| Compound | Symmetry | Case | Method | Result |
|---|---|---|---|---|
| Ta4V4Fe3Co | P4/nbm | - | r²SCAN+rVV10 | near-Fermi-level density of states (DOS, window half-width ≈ 0.4 eV) 1.143 states/eV per atom; mixing energy relative to TaVCo and TaVFe in the P4/nbm structure -1.569 meV atom⁻¹ |
| Zr3V3C | Fd-3m, cubic | Mo_V (site 1 of 2), on 1 of 12 sublattice sites | DFT-r2SCAN | near-Fermi-level density of states (DOS, window half-width ≈ 0.4 eV) 1.131 states/eV per atom |
| CoNiIn12 | I4/mmm | - | BEEF-vdW | near-Fermi-level density of states (DOS, window half-width ≈ 0.4 eV) 0.554 states/eV per atom |
| Au4Ag | I4/m, tetragonal | Zn_Ag, 25% Zn-doped | DFT-PBEsol | near-Fermi-level density of states (DOS, window half-width ≈ 0.4 eV) 0.292 states/eV per atom |
| VAu | P4/nmm, tetragonal | Au_V^{0}, 32-atom supercell | DFT-PBEsol | near-Fermi-level density of states (DOS, window half-width ≈ 0.4 eV) 1.040 states/eV per atom |
| Ca3Ag2Zn | C2/m, monoclinic | - | MS-PBEl | near-Fermi-level density of states (DOS, window half-width ≈ 0.4 eV) 0.675 states/eV per atom |
| ScZr4Ni5Sn5 | R3m, rhombohedral | - | DFT-PBEsol | near-Fermi-level density of states (DOS, window half-width ≈ 0.4 eV) 0.561 states/eV per atom |
| ZnRu15Si16 | Fm-3m | - | DFT-HSE06 | near-Fermi-level density of states (DOS, window half-width ≈ 0.4 eV) 0.162 states/eV per atom |
| Pt2PdAl | Fmmm | Ga substituting for Al, 1 in 8 | DFT-PBEsol | near-Fermi-level density of states (DOS, window half-width ≈ 0.4 eV) 0.559 states/eV per atom |
| NbW3S3Se5 | Cm | - | r²SCAN+rVV10 | near-Fermi-level density of states (DOS, window half-width ≈ 0.4 eV) 0.284 states/eV per atom |
| Ta2MoAlN2 | P21/m | - | rev-vdW-DF2 | near-Fermi-level density of states (DOS, window half-width ≈ 0.4 eV) 0.376 states/eV per atom |
| LaIrCu | C2/m | neutral Ir vacancy, 36-atom cell | DFT-PBEsol | near-Fermi-level density of states (DOS, window half-width ≈ 0.4 eV) 0.566 states/eV per atom |
| PtAgF4 | Fmmm, orthorhombic | Hg_Ag, on 1 of 4 sublattice sites | rMS-RPBEl | near-Fermi-level density of states (DOS, window half-width ≈ 0.4 eV) 0.940 states/eV per atom |
| Cu3Au-type MnPt3 | - | Pd_Pt, on 1 of 24 sublattice sites | r²SCAN-L | near-Fermi-level density of states (DOS, window half-width ≈ 0.4 eV) 0.788 states/eV per atom; spin polarisation in the vicinity of the Fermi level 22.59 %; net magnetic moment of the simulation cell (spin only) 34.35 μB; maximum local spin moment 3.863 μB |
| Nb12Cu3Pb | Fm-3, cubic | - | r²SCAN+SOC | near-Fermi-level density of states (DOS, window half-width ≈ 0.4 eV) 1.192 states/eV per atom |
| D019 Ti3Sn | P63/mmc, hexagonal | Nb_Sn, on 1 of 6 sublattice sites | DFT-HSE06 | near-Fermi-level density of states (DOS, window half-width ≈ 0.4 eV) 0.727 states/eV per atom |